Computed values

BEEF-vdW predicts that Ca3Mg2Al (space group #123) has a formation energy of -0.11 eV per atom.
DFT (PBEsol) predicts that AgNiIn3 (space group #156) has a DOS near EF (about ±0.2 eV) of 0.251 states/eV per atom, a G_VRH of 34.92 GPa, a Hill-averaged Young's modulus of 92.34 GPa, an elastic modulus C11 of 122.6 GPa, an elastic modulus C12 of 75.21 GPa and an elastic modulus C13 of 49.76 GPa.